First-principles data

SrPtAgGa₂ intermetallic (P4/nmm) by r2SCAN-L (remark: doubtful: it includes the strain energy of another functional's geometry) → formation enthalpy -0.62 eV/atom
TaFe₂Pt intermetallic (I4̄m2), Fe-site Co (site 1 of 2), 1/18 substitution by DFT-PBEsol → unit-cell parameter a 3.718 Å, cell length c 7.795 Å, mean dopant–neighbour distance over the 12 closest atoms 2.664 Å, change in average atomic volume -0.136 %
Pt₂CuZn intermetallic (I4/mmm), (100)-oriented surface, slab thickness = 7.9 Å by DFT (r2SCAN) → surface energy per unit area 1.88 J/m²
ScCuGa₂ intermetallic (P4/mmm), Sc-site Ti, 1/8 substitution by PET-OMat-S (machine-learned potential) → substitution energy 0.19 eV
ordered GaTe₀.₃₇₅Se₀.₆₂₅ (Cm), free-standing 2D crystal, 1-layer by r2SCAN+rVV10 (remark: doubtful) → electron affinity 3.86 eV
BaCuSn intermetallic (P6̄m2), neutral antisite Cu on the Sn sublattice, 24-atom supercell by BEEF-vdW → density of electronic states g(E) within roughly 0.4 eV on either side of the Fermi level 0.612 states/eV per atom
In₄GaAs₂N₃ (C2/m) by PET-MAD-S 1.6 (machine-learned potential) → θ_D^el 312.0 K
barium hafnium manganese oxide Ba₃Hf₂MnO₉ (P3̄m1), neutral O vacancy (next to 1 Hf and 1 Mn), 30-atom supercell by DFT (r2SCAN) → computed energy of the lowest unoccupied state relative to the highest occupied state 0.525 eV
zinc indium antimonide Zn₂InSb₂ (P3̄m1), (112̄0)-oriented surface, slab thickness = 6.5 Å by r2SCAN+SOC → WF 4.73 eV
HgIn₄As₄Se(112̄0) surface (R3m), slab thickness = 8.6 Å by HISS → ionization potential 5.71 eV
RuIr intermetallic (Pmma), (001)-oriented surface, slab thickness = 18.8 Å by MACE-MPA-0 (machine-learned potential) → surface energy per unit area 2.63 J/m²
zirconium manganese antimonide Zr₅MnSb₂ (I4/mcm), (100)-oriented surface, slab thickness = 11.0 Å by DFT (r2SCAN) (remark: doubtful) → WF 4.04 eV